First-principles data

[HSE06] cubic zinc dioxide, magnesium-for-zinc substitution, 1 in 16: substitution energy = -2.86 eV
[AM05] C49 zirconium disilicide, iron-for-silicon substitution (next to 2 Si and 6 Zr), 1 in 36 (remark: doubtful: it includes the strain energy of another functional's geometry): substitution energy = 1.36 eV